Computed values

## HfZrO4 in Pc, Rh on Hf's site, polar orthorhombic phase, Hf and Zr in alternate (001) planes, charge +1, spin 1, about C1 symmetry, nucleus: Zr with 7 O at 2.06 to 2.28 Å, 3.64 Å from the atom with the most spin
PBEsol on HSE06 geometries results
remark: hardly checked against measurements for such a metal; the isotropic part is numerically unsure by about 3 MHz; the isotropic part lacks core polarization
isotropic hyperfine parameter a for zirconium-91: -5.27 MHz

## monoclinic zirconia in P21/c, carbon replacing oxygen neighboring titanium replacing zirconium, charge +1, spin 1/2, on the O site with 3 Zr at a mean 2.09 Å, about C1 symmetry, nucleus: Zr with 6 O at 2.04 to 2.28 Å and 1 C at 2.69 Å, 2.69 Å from the atom with the most spin
HSE06 results
remark: hardly checked against measurements for such a metal; this charge is never the stable one; the isotropic part is numerically unsure by about 3 MHz; the isotropic part lacks core polarization
isotropic hyperfine parameter a for zirconium-91: -8.22 MHz

## wurtzite AlN in P63mc, C on N's site next to Zr on Al's site, charge +1, spin 1/2, about C3v symmetry, nucleus: Zr with 3 N at 2.04 Å and 1 C at 2.10 Å, part of the defect, 2.1 Å from the atom with the most spin
r2SCAN on HSE06 geometries results
remark: the isotropic part is numerically unsure by about 3 MHz; the isotropic part lacks core polarization; in a test radical the isotropic part was over 25% off the all-electron value
isotropic hyperfine parameter a for zirconium-91: -300 MHz